amorphous SiO2 with 4.1 OH per nm², reaction [C4H9O3P]H* + HfCp2Me2 → [C4H9O3P]Hf(C5H5)2Me* + CH4 (HfCp2Me2 = bis(cyclopentadienyl)dimethylhafnium) at a full inhibitor layer of butylphosphonic acid (bound by BuPO3H2 + OH* → PC4H10O3* + H2O; 3.4 per nm²), 1.45 nm² cell / ωB97M-V//r2SCAN+rVV10 (remark: not checked against measurements; one patch of a glass that a learned potential made; the slab has a lower form) / energy of the transition state with respect to the separated reactants: -0.17 eV / activation barrier relative to the adsorbed state: 0.81 eV / reaction energy to the adsorbed products, relative to the separated reactants: -2.27 eV / ΔE, separated reactants → separated products: -2.30 eV